According to PET-OMAD-S (machine-learned potential), Si₄C₃Ge [Cm, no. 8] has an atomic volume of 12 Å3/atom.